Calculated properties

(2×2)-O/Ru(0001) (0.25 ML, hcp hollow), surface Ru atom (bonded to 9 Ru, and to Cl of the adsorbate; 1.2 Å below the adsorbate-free surface's top heavy atom; one of 2 alike) beside intact adsorbed HfCl4, adsorbate coverage of 0.99 per nm² by r2SCAN on r2SCAN+rVV10 geometries → ground-state partial charge on Ru from Bader analysis 0.11 e, q_Bader(Ru) with the core hole (hole charge included) -0.19 e